α-cristobalite SiO2(101) surface with 4.9 single silanol groups per nm², surface O atom (bonded to H and Si, and to Sr of the adsorbate; 0.1 Å above the adsorbate-free surface's top heavy atom; one of 2 alike) beside intact adsorbed SrCp2, surface coverage 0.61 nm⁻²; r2SCAN ΔSCF on r2SCAN+rVV10 geometries (remark: its lab check passed, but had no case like this); O 1s BE (vs. E_vac of the adsorbate-free surface, one-point calibration to experiment) 538.67 eV; O 1s core-level shift with respect to the substrate line 0.70 eV; O 1s CLS in the initial-state approximation, relative to the substrate peak 0.33 eV; final-state (screening) contribution to the O 1s binding energy shift from the substrate line 0.37 eV